Calculated properties

Q: What does HSE06 give for triclinic CsGaI5K3 (space group P1) (remark: doubtful: it includes the strain energy of another functional's geometry)?
A: The formation energy referenced to the I4 phases of K4GaI5 and Cs4GaI5 is 10.34 meV per atom.